DFT results

- VHf₂ [P3̄m1, No. 164]: r2SCAN+D4 ρ 11.36 g/cc, energy above the convex hull of competing phases 99 meV/atom, electronic density of states at the Fermi level N(EF) 0.98 per eV per atom
- AlGaCu₂S₄ [I4̄2m, No. 121]: DFT-r2SCAN ρ 3.97 g/cc, energy above the convex hull of competing phases 13 meV/atom, energy of cohesion 4.08 eV/atom
- BaGa4O7 [Pm]: DFT-r2SCAN ρ 5.64 g/cc, energy of cohesion 5.06 eV/atom
- Ca₃Sb [C2/m, No. 12]: DFT-r2SCAN ρ 2.91 g/cc, energy above the convex hull of competing phases 28 meV/atom, energy of cohesion 2.97 eV/atom, electronic density of states at the Fermi level N(EF) 0.25 per eV per atom